First-principles data

1. TiLiSi₂O₆ [No. 15], (001) facet, film 5.0 angstroms in thickness: HSE06 hybrid DFT ionization potential 6.36 eV
2. TiCsO₆I [No. 149], (112̄0) facet, film 7.8 angstroms in thickness: HISS+SOC ionization potential 9.26 eV
3. MgRb₂Cl₂I₂ [No. 139], (100) facet, film 10.2 angstroms in thickness: mBEEF ionization potential 5.92 eV
4. germanium diiodide (GeI₂) [No. 186], sheet, 1-layer: MS0 ionization potential 6.00 eV
5. SbSeO [No. 5], sheet, N = 3 layers: rev-vdW-DF2 ionization potential 5.21 eV
6. gallium tantalate (GaTaO₄) [No. 60], (010) facet, film 11.6 angstroms in thickness: HSE06 hybrid DFT ionization potential 8.10 eV
7. In2SeS [Imm2], sheet, 1 layer: HISS ionization potential 7.00 eV
8. NbSe2IBr [P-1], sheet, 2 layers: r2SCAN+D3(BJ) ionization potential 5.39 eV
9. SrHOI [No. 186], (112̄0) facet, film 8.4 angstroms in thickness: HSE06 hybrid DFT ionization potential 6.48 eV
10. thallium triiodide (TlI₃) [No. 62], (001) facet, film 4.8 angstroms in thickness: GGA-PBEsol ionization potential 5.98 eV
11. ordered Mg₀.₂Zn₀.₈Se [No. 82], (100) facet, film 18.0 angstroms in thickness: r2SCAN meta-GGA ionization potential 5.98 eV
12. arsenic telluride (As₂Te₃), sheet: DFT-LDA ionization potential 5.11 eV
13. AlCuSeTe [No. 9], (010) facet, film 8.2 angstroms in thickness: HSE06 hybrid DFT ionization potential 5.79 eV
14. magnesium lanthanum hafnium oxide MgLa₂HfO₆, (11-20) film, ~11 Å thick: HSEsol+SOC ionization potential 6.79 eV
15. Ga4AlN2P3, (11-20) film, about 7 Å thick (on the ordered crystal's own axes), with Sb for the outermost P: r2SCAN meta-GGA ionization potential 5.30 eV
16. titanium gallium fluoride TiGa₂F₈ [No. 12], (010) facet, film 6.9 angstroms in thickness: DFT-LDA ionization potential 7.84 eV
17. Y₂Ge₃N₄O₃, (100) film, ~8 Å thick, indexed on the ordered crystal's axes, outermost N replaced by As: MS-B86bl ionization potential 5.42 eV
18. RaS2 [C2/c], (010) surface, 4.8 Å film: GGA-PBEsol ionization potential 5.03 eV
19. RbCl2 [I4/mmm], (100) surface, 11.2 Å film: TASK ionization potential 5.75 eV
20. Mo2SSe3, sheet: r2SCAN meta-GGA (remark: doubtful) ionization potential 5.86 eV
21. LuTlS2 [R-3m], (11-20) surface, 3.9 Å film: GAM ionization potential 5.60 eV
22. Sr2ScO3F [P4/nmm], (100) surface, 10.1 Å film: HSE06 hybrid DFT ionization potential 4.79 eV
23. Mg2VBr6 [C2/m], sheet, 2 layers: DFT-LDA ionization potential 4.67 eV
24. strontium arsenide (Sr₃As₂) [No. 71], (010) facet, film 8.9 angstroms in thickness: TM ionization potential 3.11 eV